According to r2SCAN+rVV10, monoclinic C$_{11}$H$_{16}$Cl$_{4}$ (P2$_{1}$) has a C 2p orbital occupancy per atom of 3.1, a H 1s orbital occupancy per atom of 0.7, a barycentre of the filled part of the H 1s band referenced to the valence band edge E$_{v}$ of -4.52 eV, a Cl 3p orbital occupancy per atom of 5.1 and a barycentre of the filled part of the Cl 3p band referenced to the valence band edge E$_{v}$ of -2.85 eV.
At the r²SCAN level, hexagonal La$_{3}$NiAl$_{3}$Sn$_{2}$ (P-62m) shows a La 5d orbital occupancy per atom of 2.3, an occupied La 5d band center relative to the Fermi level of -2.13 eV, a La 4f orbital occupancy per atom of 0.2, an occupied La 4f band center relative to the Fermi level of -1.57 eV, a Ni 3d orbital occupancy per atom of 8.8 and an occupied Ni 3d band center relative to the Fermi level of -1.95 eV.
According to r²SCAN, monoclinic Rb$_{2}$(H$_{3}$PO$_{4}$)(SeO$_{4}$) (Pc) has a Se 4p orbital occupancy per atom of 1.4, a barycentre of the filled part of the Se 4p band referenced to the valence band edge E$_{v}$ of -4.70 eV, an O 2p orbital occupancy per atom of 5.0 and a barycentre of the filled part of the O 2p band referenced to the valence band edge E$_{v}$ of -2.28 eV.
According to r²SCAN, tetragonal SrPtAl$_{2}$Ge (I4mm) has a Ge 4p orbital occupancy per atom of 3.4 and an occupied Ge 4p band center relative to the Fermi level of -2.77 eV.